DFT results

crystal  space group  method  result
H1 P1 Ti1  No. 187  r2SCAN  field gradient Vzz (H) -0.70 ×10²¹ V/m²; field gradient's asymmetry (H) 0.00; quadrupole coupling size (H) 0.048 MHz; highest NQR line (H) 0.036 MHz
Cl6 Cs1 Re1  No. 15  r²SCAN+rVV10  field gradient Vzz (Cs) -1.73 ×10²¹ V/m²; field gradient's asymmetry (Cs) 0.00; quadrupole coupling size (Cs) 0.143 MHz; highest NQR line (Cs) 0.031 MHz; field gradient Vzz (Re) 11.4 ×10²¹ V/m²; field gradient's asymmetry (Re) 0.41
Al3 C3 Cr4 V2  No. 15  r2SCAN  field gradient Vzz (V) 0.30 ×10²¹ V/m²; field gradient's asymmetry (V) 0.55; quadrupole coupling size (V) 0.376 MHz; highest NQR line (V) 0.078 MHz
Al1 Fe1 Mg1 O4  No. 91  r²SCAN+U  field gradient Vzz (Mg) -0.50 ×10²¹ V/m²; field gradient's asymmetry (Mg) 0.36; quadrupole coupling size (Mg) 2.41 MHz; highest NQR line (Mg) 0.706 MHz; field gradient Vzz (Fe) -2.21 ×10²¹ V/m²; field gradient's asymmetry (Fe) 0.98
Ca1 O8 Ti4  No. 12  r²SCAN+U  field gradient Vzz (Ca) -3.31 ×10²¹ V/m²; field gradient's asymmetry (Ca) 0.37; quadrupole coupling size (Ca) 3.27 MHz; highest NQR line (Ca) 0.690 MHz
Au4 Ba1 Mg2 Y1  No. 166  r2SCAN  field gradient Vzz (Mg) 2.40 ×10²¹ V/m²; field gradient's asymmetry (Mg) 0.00; quadrupole coupling size (Mg) 11.6 MHz; highest NQR line (Mg) 3.47 MHz
As2 Co1 Ni3  No. 72  r2SCAN  field gradient Vzz (Co) 0.45 ×10²¹ V/m²; field gradient's asymmetry (Co) 0.90; quadrupole coupling size (Co) 4.52 MHz; highest NQR line (Co) 0.884 MHz; field gradient Vzz (As) -8.55 ×10²¹ V/m²; field gradient's asymmetry (As) 0.13
Hf1 N2 Ti1  No. 123  r2SCAN  field gradient Vzz (Hf) -2.02 ×10²¹ V/m²; field gradient's asymmetry (Hf) 0.00; quadrupole coupling size (Hf) 165 MHz; highest NQR line (Hf) 35.3 MHz; field gradient Vzz (Ti) -0.49 ×10²¹ V/m²; field gradient's asymmetry (Ti) 0.00
Bi2 In8 Sn1  No. 71  r2SCAN  field gradient Vzz (Sn) 9.76 ×10²¹ V/m²; field gradient's asymmetry (Sn) 0.09; field gradient Vzz (Bi) 15.3 ×10²¹ V/m²; field gradient's asymmetry (Bi) 0.96; quadrupole coupling size (Bi) 156 MHz; highest NQR line (Bi) 23.9 MHz
Al3 Sc4 Si1  No. 25  r2SCAN  field gradient Vzz (Si) -0.69 ×10²¹ V/m²; field gradient's asymmetry (Si) 0.43
Zr2PdPtAl2  P-6m2  r2SCAN  field gradient Vzz (Pd) 8.45 ×10²¹ V/m²; field gradient's asymmetry (Pd) 0.00; quadrupole coupling size (Pd) 135 MHz; highest NQR line (Pd) 40.5 MHz
Bi4 Mg2 Sr3  No. 12  r²SCAN+rVV10  field gradient Vzz (Mg) 0.31 ×10²¹ V/m²; field gradient's asymmetry (Mg) 0.55; quadrupole coupling size (Mg) 1.51 MHz; highest NQR line (Mg) 0.430 MHz
Cs1 S3 Sc1 Zn1  No. 63  r²SCAN+rVV10  field gradient Vzz (Cs) 8.75 ×10²¹ V/m²; field gradient's asymmetry (Cs) 0.41; quadrupole coupling size (Cs) 0.725 MHz; highest NQR line (Cs) 0.153 MHz; field gradient Vzz (Zn) -3.60 ×10²¹ V/m²; field gradient's asymmetry (Zn) 0.01
C$_8$H$_{24}$Cl$_6$N$_2$Re  No. 225  r²SCAN+rVV10  field gradient Vzz (N) 0.00 ×10²¹ V/m²; field gradient Vzz (H) 2.64 ×10²¹ V/m²; field gradient's asymmetry (H) 0.09; quadrupole coupling size (H) 0.183 MHz; highest NQR line (H) 0.141 MHz; field gradient Vzz (Re) 0.00 ×10²¹ V/m²
Ag2 Mg2 Rh1  No. 65  r2SCAN  field gradient Vzz (Mg) 0.72 ×10²¹ V/m²; field gradient's asymmetry (Mg) 0.00; quadrupole coupling size (Mg) 3.48 MHz; highest NQR line (Mg) 1.04 MHz; field gradient Vzz (Rh) 4.62 ×10²¹ V/m²; field gradient's asymmetry (Rh) 0.50
B4 Nb2 Ti1  No. 71  r2SCAN  field gradient Vzz (Ti) -1.91 ×10²¹ V/m²; field gradient's asymmetry (Ti) 0.93; quadrupole coupling size (Ti) 11.4 MHz; highest NQR line (Ti) 2.22 MHz; field gradient Vzz (Nb) -3.39 ×10²¹ V/m²; field gradient's asymmetry (Nb) 0.49